Calculated properties

ScTiAu$_{2}$ (space group Pmm2), superlattice period 1 + 1 | r2SCAN (remark: doubtful) | Voigt–Reuss–Hill shear modulus 33.15 GPa | Hill Young's modulus E$_{H}$ 90.91 GPa | max. Γ phonon freq. (computed cell) 215.0 cm^-1 | isotropic Poisson ratio (VRH) 0.371 | longitudinal wave velocity of the polycrystalline aggregate 3.824 km s⁻¹ | S-wave velocity of the polycrystalline material 1.730 km s⁻¹
cubic inverse perovskite Ca$_{3}$GeO | PBEsol | enthalpy of formation -1.6 eV per atom
RhGe (space group Pnma) | PBEsol | density of states N(E) averaged over approximately E$_{F}$ ± 0.4 eV 0.446 states/eV per atom
Li$_{3}$AgH$_{4}$Se$_{2}$S$_{2}$ (space group P1), superlattice period 1 + 1 | PBEsol | enthalpy of formation -0.6 eV per atom
Zr$_{2}$Sc$_{2}$Co$_{3}$Ga (space group P4mm), superlattice period 2 + 2 | PBEsol+SOC | density of states N(E) averaged over approximately E$_{F}$ ± 0.4 eV 0.682 states/eV per atom | maximum site-projected spin moment 0.840 μ_B | magnitude of the largest atomic orbital magnetic moment 0.041 μ_B
HfZrNi$_{2}$Au$_{2}$Si$_{4}$ (space group P$\bar{4}$m2), superlattice period 1 + 1 | PBEsol | enthalpy of formation -0.6 eV per atom
VZnAlGa (space group Pmm2), superlattice period 2 + 2 | vdW-DF | calculated band gap 0.0 eV
orthorhombic Hf2V2FeRuNi2 (space group No. 25), superlattice period 2 + 2 | r2SCAN | density of states N(E) averaged over approximately E$_{F}$ ± 0.4 eV 0.930 states/eV per atom
Ir3Co (space group I4/mmm) | HSE06 | magnetization M 0.7 μB/atom
LaPrS2Cl2 (space group P4mm), 1 + 1 superlattice | PET-OMat-S (machine-learned potential) | enthalpy of formation -2.3 eV per atom
ZrNb2N (space group P4/nmm) | HSE06 | enthalpy of formation -0.9 eV per atom
HfMn$_{4}$Zn (space group F$\bar{4}$3m) | SevenNet-l3i5 (machine-learned potential) | longitudinal wave velocity of the polycrystalline aggregate 4.452 km s⁻¹ | S-wave velocity of the polycrystalline material 2.275 km s⁻¹ | elastic Debye temperature θ$_{D}$ 322.9 K